Calculations on NdNiGa₄ in Cmcm with r²SCAN (remark: 4f levels left out) yield a theoretical electronic band gap of 0.00 eV.

Calculations on LiGe₂Te₃ in Pnma with HSE yield a theoretical electronic band gap of 0.00 eV.

Calculations on MnFeCo₂ in P4/mmm with OFR2 yield a theoretical electronic band gap of 0.00 eV.

With HSE, we obtain for RbLaO₂ in R-3m a theoretical electronic band gap of 4.86 eV.

Calculations on KSbO2 in C2/c with HSE yield a theoretical electronic band gap of 2.91 eV.

Calculations on K₂SnBr₆ (potassium hexabromostannate(IV)) in P2₁/c with HSE yield a theoretical electronic band gap of 2.90 eV.

Calculations on chalcopyrite zinc silicon diphosphide with HSE yield a theoretical electronic band gap of 1.98 eV. Experimentally, it has a band gap of 2.05 eV (chalcopyrite, single crystal, 298 K, approximate value).

Calculations on Bi₆CoO₁₂ in P-1 with r²SCAN yield a theoretical electronic band gap of 0.66 eV.

Calculations on ordered Ga₀.₅Al₀.₅N in P3m1 with r2SCANh yield a theoretical electronic band gap of 4.19 eV.

Calculations on LiRh2As in Fm-3m with r²SCAN yield a theoretical electronic band gap of 0.00 eV.

Calculations on ScZn₈In₇P₈S₈ in R3m with B3LYP yield a theoretical electronic band gap of 1.92 eV.

Calculations on Ag₂HgSnSeS₃ in Cm with HSE yield a theoretical electronic band gap of 0.80 eV.